Formula  Space group  Case  Method  Remark  Bulk modulus B [GPa]
TlAu2Sb  P4/mmm  -  SevenNet-l3i5 (machine-learned potential)  -  59
Cr2Ru  No. 164  -  PBEsol  doubtful  239
Ta4Mo2C3  No. 156  -  PBEsol  -  275
Sc4Bi2PSe  No. 123  -  PET-OMat-S (machine-learned potential)  -  70
Fe5BGe2  I4/mcm  -  r2SCAN  -  139
Sn2Zn2SeTe3  No. 139  -  PET-OMAD-S (machine-learned potential)  -  54
La2Co2Ge  No. 166  -  MACE-MPA-0 (machine-learned potential)  doubtful: the cell is unstable against strain in DFT  55
TiW2Al2  No. 127  -  PBEsol  -  192
GaAlB2P4  No. 156  -  PET-MAD-S 1.6 (machine-learned potential)  -  110
In3AsS3  No. 11  -  PBEsol  -  54
Cd7Se5Te2  R3m  -  MACE-MPA-0 (machine-learned potential)  -  38
CaSnCl6  R-3  on the lattice of CaTiCl6  PBEsol  -  30
MgZn4O5  No. 71  -  MACE-MPA-0+D3(BJ) (machine-learned potential)  -  186
Sc2OsNi  No. 123  -  HSE06  -  136
TiBi2Sb  No. 36  -  PBEsol  -  73
Zr3Pd2PtIn3  No. 189  -  MACE-MPA-0 (machine-learned potential)  -  113